DFT results

In4NP2As in Cm by r2SCAN+rVV10 → formation energy -0.19 eV per atom
ordered In0.875Al0.125P in Fmm2, No. 42, neutral O interstitial (O(i)), supercell size: 32 atoms by r2SCAN → largest displacement of a host atom 0.527 angstrom